Calculated properties

Crystal  Space group  Case  Functional  Remark  Result
Ag3AsO3  R3c  +0.75% biaxial strain in the (0001) plane  DFT-r2SCAN  -  atomic volume 14.3 Å³/atom
orthorhombic HfSnO4  Pmn21, No. 31  -  DFT-r2SCAN  -  atomic volume 12.3 Å³/atom
cubic lithium hexafluoroplatinate(IV) (Li2PtF6)  Fm-3m, No. 225  -  DFT-PBEsol  -  electron band mass 1.32 m_0
hexagonal Mo2WN  P63/mmc, No. 194  -  DFT-r2SCAN  -  atomic volume 13.2 Å³/atom
rhombohedral In3IrO6  R-3, No. 148  -  DFT-r2SCAN  doubtful: the gap is so narrow that the bands may be inverted  orientationally averaged effective hole mass (harmonic average) 2.062 m_0
orthorhombic Ti2TaCu3  Cmmm, No. 65  -  DFT-r2SCAN  -  crystal density 9.058 g/cm³; average nearest-neighbour interatomic distance 2.706 Å; length of lattice vector a 3.854 Å; lattice parameter b 11.61 Å; c lattice constant 3.831 Å; mean distance between the copper site and the 12 closest atoms 2.723 Å
tetragonal SrPbCr2O8  I-4m2, No. 119  -  DFT-HSE06  -  formation energy per atom -1.82 eV/atom
hexagonal MgPbSSe  P-6m2, No. 187  -  GW (G₀W₀@PBE)  -  calculated smallest valence-to-conduction band gap at the same k-point 1.401 eV
cubic manganese(II) hexafluorotitanate (MnTiF6)  Fm-3m, No. 225  -  DFT-r2SCAN  -  total magnetic moment per atom 0.62 μ_B/atom
Pd3PtNi6  Pm  Pm order with 18% unlike pairs  EAM (force field)  -  energy relative to the Pm ordering with 54% unlike pairs -19.26 meV/atom
FeCo2Ir2ZnGa2  P4mm  -  MACE-MPA-0 (machine-learned potential)  -  atomic volume 13.0 Å³/atom
Ba3Lu2S6  I4/mmm  -  LAK  -  electron band mass 0.94 m_0
hexagonal tungstic oxide  P6/mmm, No. 191  +2% biaxial strain in the (11-20) plane  DFT (LDA)  doubtful  orientationally averaged effective hole mass (harmonic average) 1.818 m_0
tetragonal barium titanium oxide  -  -  SCAN  -  median energy of optical transitions 7.023 eV
orthorhombic CaMn2O5  Pmmn, No. 59  -  DFT-r2SCAN  -  length of lattice vector a 3.737 Å; lattice parameter b 11.63 Å; c lattice constant 3.798 Å; crystal density 4.628 g/cm³; average nearest-neighbour interatomic distance 1.899 Å; shortest O–neighbor distance in the first coordination shell 1.769 Å
monoclinic Y2CoFeCSi2  Cm, No. 8  -  PET-OMat-S (machine-learned potential)  without LO-TO splitting  top zone-centre optical mode 870 cm^-1
orthorhombic Ca3InNSb2  Immm, No. 71  -  DFT-PBEsol  -  DOS near EF (about ±0.2 eV) 0.119 states/eV per atom
orthorhombic Mg2Pt4B  Cmmm, No. 65  at 6 GPa  DFT-PBEsol  -  atomic volume 14.3 Å³/atom
triclinic C12H4F4Cl2O2  P-1, No. 2  at 3 GPa  r2SCAN+D3(BJ)  -  atomic volume 10.6 Å³/atom
tetragonal HfV2In  P4/mmm, No. 123  on the lattice of HfZr2In  DFT-PBEsol  -  incompressibility 25 GPa
monoclinic WNb2Ge2Si4  C2/m, No. 12  +3% uniaxial strain along [001], other dimensions held  DFT (LDA)  -  DOS near EF (about ±0.2 eV) 0.286 states/eV per atom
orthorhombic ordered ScSe0.25S0.75  Cmmm, No. 65  -  DFT-PBEsol  -  DOS near EF (about ±0.2 eV) 0.473 states/eV per atom
orthorhombic In2AlAs3  Cmcm, No. 63  on the lattice of In2AlSb3  DFT-HSE06  -  DOS near EF (about ±0.4 eV) 0.382 states/eV per atom
monoclinic Cd4GeSiO8  P2/m, No. 10  on the lattice of Cd4SnSiO8  evGW@r2SCAN  -  calculated smallest valence-to-conduction band gap at the same k-point 2.024 eV